Compound & Symmetry & System & Method & Result \\
\hline
chalcopyrite BeSiN$_{2}$ & I-42d & temperature: 300 & DFT (r2SCAN) & lattice thermal conductivity κ$_{L}$ in the c direction at 300 K from the phonon BTE with the r2SCAN functional 204.77 W/(m K) \\
Ga4 Ge1 S4 & I-4 & - & r2SCAN+rVV10 & theoretical energy band gap 2.35 eV \\
Cd2 Cu1 S4 Sb2 Se2 Tl1 & Pmn2$_{1}$ & - & hybrid DFT (HSE06) & theoretical energy band gap 2.61 eV \\
Ni2 Si2 Y1 & I4/mmm & - & DFT (r2SCAN) & theoretical energy band gap 0.00 eV \\